Computed values

Ta2Rh2In, (001) film, about 8 Å thick (on the ordered crystal's own axes)
functional: PBEsol+SOC
calculated bandgap energy: 0.00 eV

(110) cubic AgCs₂F₆Lu surface [Fm-3m, No. 225], slab thickness = 6.4 Å
functional: N12-SX
calculated bandgap energy: 4.08 eV

(11-20) rhombohedral La₂Zn₂Zr₃ surface [R3m, No. 160], slab thickness = 10.2 Å
functional: HSE06
calculated bandgap energy: 0.00 eV

(111) cubic O₄Pt₃ surface [Pm-3n, No. 223], slab thickness = 8.1 Å
functional: r2SCAN
calculated bandgap energy: 0.00 eV

(11-20) rhombohedral In₂SeTe surface [R-3m, No. 166], slab thickness = 4.2 Å
functional: HSE06
calculated bandgap energy: 0.00 eV

PdSe6I2 [P-1], sheet, 2 layers
functional: HSE06+D3
calculated bandgap energy: 1.93 eV

tetragonal Ge₂TiZr₂ [P4/mbm, No. 127]
functional: HSE06
calculated bandgap energy: 0.00 eV

Be2SeTe [I-42d], (110) surface, 9.5 Å film
functional: HSE03
calculated bandgap energy: 2.43 eV